DFT results

1T-titanium disulphide; r²SCAN+rVV10; density: 3.21 g/cm³; cohesive energy: 5.20 eV/atom; vs experiment: density 3.22 g/cm³ (293 K), cohesive energy 326.2 kcal/mol (CdI2 type)
ordered Ba0.5Sr0.5O2 (C2/m); G₀W₀@r²SCAN; calculated band gap by G0W0: 5.77 eV
KSbZn (P4/nmm); r²SCAN+rVV10; net moment: 0.00 μB/atom
orthorhombic chromium(III) vanadate (Cmcm); r²SCAN+U; energy of a vacancy of O in a face: 2.09 eV